## GeSe2 (amorphous), one Kr atom, at one cell's bottleneck, centred 2.23 Å from the nearest atom of the undisturbed glass, closest contact Kr to Se 3.14 Å
r²SCAN on r²SCAN+rVV10 geometries results
remark: not checked against measurements; a learned potential made the glass; counted from a lower form of the glass
diffusion energy barrier ΔE_diff (top of the easiest pathway through the glass, with the lowest-energy site as zero): 1.34 eV

## indium gallium zinc oxide (R3m), Ba-for-In substitution, ordered model, charge -1, no free-carrier scattering, 1e20 defects/cm³, averaged over directions
r²SCAN + T-matrix and Boltzmann transport results
remark: this method missed its lab check on dopants that give free carriers; the defect's scattering is probably a little low; the real, disordered material conducts heat much less well
thermal conductivity (lattice part, 200 K): 31.2 W m⁻¹ K⁻¹
thermal conductivity (lattice part, 400 K): 14.4 W m⁻¹ K⁻¹
thermal conductivity (lattice part, 600 K): 9.37 W m⁻¹ K⁻¹

## carbon (Fd-3m), Ge dopant on the C lattice site at the positive (interstitial) Frank partial, Burgers vector 1/3⟨111⟩, line along ⟨110⟩, fault plane (111), core structure: 5/7 ring, with every atom fourfold, one defect per 10.1 Å of line
r²SCAN results
remark: this method missed its lab check in Si
binding energy to the dislocation (positive = attractive) at a Fermi level 0.14 eV above the VBM: 3.98 eV
binding energy to the dislocation (positive = attractive) at a Fermi level 3.3 eV above the VBM: 4.16 eV

## hydroxylated α-Al2O3(0001) (15.3 bridging OH nm⁻²), reaction O-H* + InCp → O-In* + CpH (first ligand exchange), 1.37 nm² cell
rev-vdW-DF2//r²SCAN+rVV10 results
remark: r2SCAN+rVV10 missed its lab check on barriers
ΔE‡ relative to the adsorbed reactants: 1.18 eV
ETS relative to the separated reactants: 0.70 eV
E(TS) − E(adsorbed products): 0.59 eV
maximum rise in energy from any state to a later one on the full reaction and desorption profile: 1.18 eV

## reaction Ir(MeCp)(cod)* → Ir(MeCp)* + cod* on Ir(111) precovered with 5.6 CO per nm², 1.61 nm² cell, cod: 1,5-cyclooctadiene
optB88-vdW//rev-vdW-DF2 results
remark: the same calculation in rev-vdW-DF2 missed its lab check on clean surfaces' barriers; a lower path, on which other bonds change too, may exist; DFT didn't follow the whole path; the clean surface's value is doubtful
change in apparent activation energy relative to the clean surface, both measured from the gas phase: 0.23 eV

## the reaction CH3OH* → CH3O* + H* on Ru(0001) precovered with 1.9 (Cp) per nm², 1.59 nm² cell
RPBE//rev-vdW-DF2 results
Ea,rev (from separately adsorbed products): 1.00 eV

## bixbyite indium oxide (Ia-3), Mn-for-In substitution, on the In site with 6 O neighbours at a mean 2.18 Å, net spin 3 μB at charge +1 and 4 μB at charge 0, in a metastable form at charge 0
DD-r²SCAN results
(+/0) thermodynamic transition level above the valence band edge: 2.20 eV
(+/0) thermodynamic transition level below the conduction band edge: 1.32 eV

## bare Co(0001), C atom (bonded to 3 H and C) of intact adsorbed BuNH2, coverage 1.19 per nm²
r²SCAN ΔSCF on r²SCAN+rVV10 geometries results
remark: its lab check passed, but had no case like this; the hole is probably overscreened in this small cell
BE(C 1s) relative to the Fermi edge with single-line experimental calibration: 284.76 eV

## zinc-blende GaSb (F-43m), vacancy of Ga, in its lowest form at each charge
DD-r²SCAN results
remark: not checked against measurements
lowest eigenvalue of the elastic dipole tensor in charge state -2, with the Fermi level at the VBM (positive for lattice expansion): -11.6 eV
intermediate principal component of the defect elastic dipole in charge state -2, Fermi energy at the valence-band maximum, positive for a defect that expands the host: -5.0 eV
P_max(q = -2, EF = E_VBM), largest eigenvalue of the elastic dipole tensor (positive = expansion): -5.0 eV

## 4H-SiC (P63mc), Ga on Si's site next to a vacancy of C, 4H polytype, charge 0, spin 1/2, on the hexagonal site of Si and the quasi-cubic site of C, about Cs symmetry, nucleus: Ga with 3 C at 1.98 to 2.00 Å, part of the defect, 3.11 Å from the atom with the most spin
PBEsol on HSE06 geometries results
remark: rough, as it's sensitive to the k-mesh; the isotropic part lacks core polarization
⁶⁹Ga isotropic hyperfine coupling: -29.3 MHz
Ga-69 dipolar hyperfine constant A_dip (A∥ = A_iso + 2A_dip): -2.09 MHz

## monoclinic ZrO2 (P21/c), N on O's site, on the O site with 3 Zr neighbours at a mean 2.09 Å, net spin 0 μB at charge +5 and 1 μB at charge +4
DD-r²SCAN results
remark: it has rearranged away from the named sites; such values missed their lab check
vertical optical emission energy, conduction band to defect, charge +5 before capture: 3.50 eV

## free-standing Hf0.5Zr0.5O2 slab (parent phase: monoclinic P21/c, orientation: (-111), cation layers: 6), Hf and Zr in alternate planes, 2×1 cell, bare, doped with 2 La for Hf and 1 O vacancy per 88 Å² cell, dopants in the second cation layer
r²SCAN+rVV10 results
remark: not checked against measurements
average ECN of La: 6.7
mean La bond distance: 2.392 Å
⟨q_Bader⟩ of La: 2.13 e
minimum La–La separation: 3.64 Å
separation of the closest La–V_O pair: 1.74 Å
mean bond-vector change far from the dopant atoms: 0.03 Å

## Ti5Si3 (P63/mcm), N migration by the interstitial mechanism, in the fastest direction, along [001], under 1 bar each of NH3 and H2, as if the solution stayed dilute and no compound formed
r²SCAN+rVV10 + harmonic transition-state theory on rescaled r²SCAN geometries and vibrations results
remark: not checked against measurements; beyond the dilute limit, so only a formal value
log₁₀ of the permeability Φ (atoms m⁻¹ s⁻¹) at 100 °C: 25.4
log₁₀ of the permeability Φ (atoms m⁻¹ s⁻¹) at 400 °C: 24.3
log₁₀ of the permeability Φ (atoms m⁻¹ s⁻¹) at 800 °C: 24.1

## gaseous CF3CHF, name: 1,2,2,2-tetrafluoroethyl radical
G0W0@ωB97X-D3(BJ)//ωB97X-D3(BJ) results
remark: not checked against measurements
vertical ionization energy from occupied level 1 (counted from the HOMO, degenerate levels as one): 10.4 eV
vertical ionization energy from occupied level 2 (counted from the HOMO, degenerate levels as one): 14.4 eV
vertical ionization energy from occupied level 3 (counted from the HOMO, degenerate levels as one): 15.6 eV
vertical ionization energy from occupied level 4 (counted from the HOMO, degenerate levels as one): 16.1 eV
vertical ionization energy from occupied level 5 (counted from the HOMO, degenerate levels as one): 16.8 eV
vertical ionization energy from occupied level 6 (counted from the HOMO, degenerate levels as one): 17.3 eV

## the gas-phase dissociation Cr(CO)5(CNMe) → Cr(CO)4(CNMe) + CO, CNMe: methyl isocyanide
ωB97M-V//ωB97X-D3(BJ) results
remark: not checked against measurements
bond dissociation energy at 0 K: 1.62 eV

## the gas-phase protolysis Ru(MeCp)2 + HI → Ru(MeCp)I + MeCpH, MeCpH: 1-methylcyclopentadiene
ωB97X-D3(BJ) results
r(Ru–C) of the reacting bond in the first reactant: 2.16 Å
first-reactant Mayer bond order for the Ru–C bond that undergoes reaction: 2.42
Hirshfeld atomic charge on ruthenium in reactant 1: 0.30 e
H–I bond length (reacting bond, second reactant): 1.61 Å
H-I Mayer BO (reacting bond, reactant 2): 0.99

## bare Si(111), with adatoms and rest atoms (2×2), O atom (in C5H7O2; bonded to C, and to Si of the surface; one of 2 alike) of reacted acetylacetone (enol) (split into C5H7O2 (on Si) and H (on Si)), coverage 0.65 per nm²
HSE06 ΔSCF on r²SCAN+rVV10 geometries results
remark: the real surface's full reconstruction is left out; other products may be lower; less sure, as electrons probably drifted into a level that the hole pulls down
EB(O 1s) (adsorbate-free surface E_vac = 0, calibrated to one experimental line): 537.72 eV

## amorphous In-Ga-Zn oxide (In:Ga:Zn = 3:2:1), O atom (bonded to 2 In and 1 Zn at 1.92 to 2.12 Å), defect-free, quenched sample 3
HSE06 on r²SCAN geometries results
remark: such values missed their lab check; a learned potential made the glass
NQCC C_Q for ¹⁷O: 3.59 MHz

## acetic acid attack in water that cleaves the Ta–O bond of a TaO(OH)2-OTaO(OH)2 cluster used to model Ta2O5, 3 further explicit waters, etchant at 1 mol/L, a path on which the metal first binds the new group
LC-ωPBE-D3(BJ)/SMD//B3LYP-D4 results
remark: this method missed its lab check; includes the metal's uptake of water; the metal may hold too few waters; forms with a further bridge, which can be much lower, were left out
ΔG(isolated reactants → Ta–O cleavage TS4) at 25 °C: -53.3 kJ mol⁻¹
relative free energy of the product complex (PC) at 25 °C, with the sum of the isolated reactants set to zero: -69.7 kJ mol⁻¹

## amorphous mixed oxide of indium, gallium and zinc in the atomic proportions 2:1:2, O atom (bonded to 3 In and 1 Zn; 3.45 Å from the defect) at an O vacancy (charge 0; the missing O was bonded to 2 In and 2 Ga; nearest metals In at 1.9 Å, Ga at 2.1 Å, Ga at 2.2 Å, In at 2.4 Å and Zn at 2.9 Å)
HSE06 on r²SCAN geometries results
remark: such values missed their lab check; a learned potential made the glass; it may ionize in a larger cell
NQCC C_Q for ¹⁷O: 4.58 MHz

## bare Ge(100), with buckled dimers (p(2×2)), Ti atom (in C6H18N3Ti; bonded to 3 N, and to Ge of the surface) of the adsorbed product of the step Ti(NMe2)4 → Ti(NMe2)3* + NMe2*, coverage 0.78 per nm²
r²SCAN on r²SCAN+rVV10 geometries results
remark: the product may have lower forms
Q_Bader of Ti (ground state): 1.82 e

## Al vacancy near the heterointerface of Al0.25Ga0.75N grown pseudomorphically on GaN(0001), 1.0 Å into the Al0.25Ga0.75N from interface 2, the N face, (000-1), of GaN against Al0.25Ga0.75N, at a site bonded to 4 N, Fermi level at the VBM of GaN, against fcc Al
HISS results
remark: one site in one model; a broken-symmetry spin state; a hybrid's energy for a metal is a doubtful reference; not checked against measurements
E_f (q = +1): 8.67 eV

## gaseous CoH(cod)⁻, doublet, anion of: (1,5-cyclooctadiene)hydridocobalt
r²SCAN-D4//ωB97X-D3(BJ) results
ΔEel(doublet → quartet): 0.30 eV

## CuCl(110) surface, ligand transfer Cl* + HBr → Br* + HCl, which hands Br to a top Cu atom (originally bonded to 3 Cl), 1.60 nm² cell
r²SCAN+rVV10 results
remark: not checked against measurements; the whole slab distorted, so it may not be the real surface
E_ads before reaction (negative = bound): -0.39 eV
net reaction energy including product desorption, relative to the separated reactants: -0.24 eV
energy change from the separated reactants to the products as adsorbed, desorption not included: -0.62 eV
energy change on desorption of the gaseous product: 0.38 eV

## amorphous SiO2 with 4.1 OH/nm², band of the bend of OH bonded to Si (mixed with the Si-O stretch of OH bonded to Si; the 2nd highest in wavenumber of 3 such; 2 modes per cell), 1.5 nm² cell
rev-vdW-DF2 results
remark: not checked against measurements; one small patch, and a learned potential made the glass
surface-normal component of the infrared intensity per cell: 220 km/mol

## Sb substituting for one Ti atom at a depth of 0.8 Å in Si/Ti-terminated TiSi(210), axes b < c < a, Sb relaxes off the site
r²SCAN+rVV10 on rescaled rev-vdW-DF2 geometries results
remark: the same calculation in rev-vdW-DF2 missed its lab check on pure metals
ΔE for host + SbH3(g) → host with Sb in place of one Ti + 3/2 H2(g) + Ti(s): 1.09 eV
E_seg (vs. equivalent site 5.1 Å deep, negative when this site is preferred): -2.94 eV

## the reaction HI* → H* + I* on Rh(111) precovered with 3.0 CH2CHCH2 per nm², 1.01 nm² cell
harmonic transition-state theory on RPBE//rev-vdW-DF2 results
remark: an adsorbed state may be short-lived; the saddle is mainly another motion than the bond's breaking; the reactant is unbound in this method, so this means little
log10(k1/s⁻¹), forward step, T = 200 °C: 13.0
log10(k1/s⁻¹), forward step, T = 300 °C: 13.0
log10(k1/s⁻¹), forward step, T = 400 °C: 12.9

## clean (111) surface of copper, N atom (bonded to 2 C and Hf; N-C 1.45 to 1.46 Å, N-Hf 2.06 Å) of intact adsorbed Hf(NEtMe)4, coverage 0.67 per nm²
r²SCAN+rVV10 results
vertical distance above the highest heavy atom of the adsorbate-free surface: 4.9 Å

## restructured bare β-Si3N4(0001) surface, one impact of a neutral 35 eV Ar atom, incident along the normal, aimed at a point 0.1 Å from the highest atom, which is N, on a line that passes 0.10 Å from N at the top and 1.47 Å from Si 0.6 Å below the top, slab at 0 K, depths below the host's highest atom, negative above it
r²SCAN molecular dynamics results
remark: the slab is thin for this impact; one trajectory, not a mean
depth coordinate of the projectile at time 32.8 fs: -0.18 Å
depth coordinate of the projectile at time 47.2 fs: 0.43 Å
depth coordinate of the projectile at time 109.6 fs: 0.61 Å
depth coordinate of the projectile at time 154.6 fs: -0.32 Å
depth coordinate of the projectile at time 216 fs: -1.94 Å
depth coordinate of the projectile at time 254.7 fs: -3.06 Å

## the reaction Zn(Me-amd)(C2H5)* → Zn(C2H5)* + Me-amd* on Ni(111), Me-amd: N,N'-dimethylacetamidinate
optB88-vdW//rev-vdW-DF2 results
remark: this method puts whole depositions too far uphill
ΔE_rxn (species adsorbed separately): -0.31 eV

## atomic Cl adsorbed on Al-terminated D023-ZrAl3(110)
rev-vdW-DF2 results
ΔE_ZPE,ads: 0.03 eV
net adsorbate charge (Bader partitioning of the electron density): -0.88 e
work function change upon adsorption at one adsorbate per 1.47 nm²: 0.09 eV
ω_max of the adsorbate (harmonic): 225 cm-1

## ZnCl2 bulk (Pna21), etch reaction ZnCl2(s) + 2 H2O(g) → Zn(OH)2(g) + 2 HCl(g)
rev-vdW-DF2//r²SCAN+rVV10 results
remark: only r2SCAN+rVV10 has a lab check's verdict
overall reaction energy, normalized per atom removed: 3.08 eV